DFT results

At the hybrid DFT (HSE06) level, Nb4N5 (I4/m) ((001) in-plane biaxial strain of -1.6%) shows a DOS within ~0.2 eV of EF of 0.140 states/eV per atom, a strain energy per atom of 12.15 meV per atom and a mean in-plane stress σ∥ (positive = tensile) of -11.56 GPa. According to DFT (PBEsol), CoRuVSi3 (R3m) ((0001) biaxial strain, ε∥ = +2%, ε⊥ = 0) has a DOS within ~0.2 eV of EF of 0.841 states/eV per atom, a strain energy per atom of 14.22 meV per atom and a mean in-plane stress σ∥ (positive = tensile) of 7.565 GPa.